Calculated properties

At the HSE06 hybrid DFT level, the Y-In pair (Y_{Hf}–In_{Hf}) in monoclinic hafnia (charge -1, spin 1/2, about C1 symmetry, nucleus: O with 3 Hf at 2.06 to 2.13 Å, 2.54 Å from the atom with the most spin) (remark: this charge is never the stable one) shows a ¹⁷O hyperfine coupling (Axx + Ayy + Azz)/3 of -14.0 MHz, a ¹⁷O dipolar hyperfine coupling T (A∥ = a_iso + 2T) of -12.0 MHz, a quadrupolar coupling constant χ of oxygen-17 of -1.08 MHz, a η of 0.72, an atomic spin population (Voronoi partitioning) of 0.068 electrons and a site-projected net spin of s character (PAW sphere) of 0.002 electrons.
According to PBEsol on HSE06 geometries, the O-Ge pair (Oᵢ–Ge_{Zr}) in monoclinic zirconium dioxide (charge +1, spin 1/2, about C1 symmetry, nucleus: O with 3 Zr at 2.05 to 2.15 Å, 2.98 Å from the atom with the most spin) has a ¹⁷O hyperfine coupling (Axx + Ayy + Azz)/3 of -7.05 MHz, a ¹⁷O dipolar hyperfine coupling T (A∥ = a_iso + 2T) of -9.19 MHz, a quadrupolar coupling constant χ of oxygen-17 of 1.55 MHz and an atomic spin population (Voronoi partitioning) of 0.058 electrons.
At the r2SCAN on HSE06 geometries level, the Si-Ca pair (Si_{Al}–Ca_{Al}) in α-aluminum oxide (space group R3̄c) (charge +2, spin 1, about C1 symmetry, nucleus: O with 3 Al at 1.86 to 1.94 Å, 1 O at 2.13 Å and 1 Ca at 2.14 Å, 5.82 Å from the atom with the most spin) (remark: in a test radical the isotropic part was over 25% off the all-electron value) shows a ¹⁷O hyperfine coupling (Axx + Ayy + Azz)/3 of -41.2 MHz and a ¹⁷O dipolar hyperfine coupling T (A∥ = a_iso + 2T) of -33.9 MHz.
At the HSE06 hybrid DFT level, the N-N pair (N_{O}–N_{O}) in magnesium oxide (charge +2, spin 1, about D2h symmetry, nucleus: O with 6 Mg at 2.06 to 2.17 Å, 3.41 Å from the atom with the most spin, mean of 8 alike) shows a ¹⁷O hyperfine coupling (Axx + Ayy + Azz)/3 of -0.36 MHz, a ¹⁷O dipolar hyperfine coupling T (A∥ = a_iso + 2T) of -0.41 MHz, a quadrupolar coupling constant χ of oxygen-17 of -0.81 MHz, a η of 0.65, an atomic spin population (Voronoi partitioning) of 0.003 electrons and an integrated p spin density inside the atomic PAW sphere of 0.003 electrons.
According to HSE06 hybrid DFT, Ge on Ga's site next to Zn on Ga's site in beta-Ga2O3 (space group C2/m) (charge +1, spin 1/2, on the Ga site with 4 O at a mean 1.84 Å and the Ga site with 4 O at a mean 1.84 Å, about C1 symmetry, nucleus: O with 2 Ga at 1.91 to 2.03 Å and 1 Zn at 2.01 Å, with the most spin) has a ¹⁷O hyperfine coupling (Axx + Ayy + Azz)/3 of -69.5 MHz, a ¹⁷O dipolar hyperfine coupling T (A∥ = a_iso + 2T) of -112 MHz, a quadrupolar coupling constant χ of oxygen-17 of -9.71 MHz, a η of 0.31, an atomic spin population (Voronoi partitioning) of 0.716 electrons and a site-projected net spin of s character (PAW sphere) of 0.014 electrons.
According to PBEsol on HSE06 geometries, the Si-B pair (Si_{Hf}–B_{Si}) in zircon-type hafnium silicate (charge -2, spin 1/2, about Cs symmetry, nucleus: O with 1 Si at 1.61 Å and 1 Hf at 2.10 Å, 2.37 Å from the atom with the most spin, mean of 2 alike) has a ¹⁷O hyperfine coupling (Axx + Ayy + Azz)/3 of -81.0 MHz, a ¹⁷O dipolar hyperfine coupling T (A∥ = a_iso + 2T) of -6.06 MHz, a quadrupolar coupling constant χ of oxygen-17 of -3.12 MHz and an atomic spin population (Voronoi partitioning) of 0.058 electrons.
At the HSE06 hybrid DFT level, the W-Ga pair (W_{Hf}–Ga_{Hf}) in HZO (space group Pc) (polar orthorhombic phase, Hf and Zr in alternate (001) planes, charge -1, spin 1, about C1 symmetry, nucleus: O with 1 W at 1.99 Å and 2 Zr at 2.03 to 2.14 Å, 1.99 Å from the atom with the most spin) shows a ¹⁷O hyperfine coupling (Axx + Ayy + Azz)/3 of 1.44 MHz, a ¹⁷O dipolar hyperfine coupling T (A∥ = a_iso + 2T) of 2.75 MHz, a quadrupolar coupling constant χ of oxygen-17 of -2.48 MHz, a η of 0.39, an atomic spin population (Voronoi partitioning) of 0.069 electrons and an integrated p spin density inside the atomic PAW sphere of 0.018 electrons.
According to DD-PBE0 on HSE06 geometries, the Hf-As pair (Hf_{Si}–As_{Si}) in alpha-quartz silica (charge 0, spin 1/2, about C1 symmetry, nucleus: O with 1 Si at 1.63 Å and 1 As at 1.75 Å, 1.75 Å from the atom with the most spin) (remark: this charge is never the stable one) has a ¹⁷O hyperfine coupling (Axx + Ayy + Azz)/3 of -38.3 MHz, a ¹⁷O dipolar hyperfine coupling T (A∥ = a_iso + 2T) of -9.55 MHz, a quadrupolar coupling constant χ of oxygen-17 of -7.60 MHz and an atomic spin population (Voronoi partitioning) of 0.051 electrons.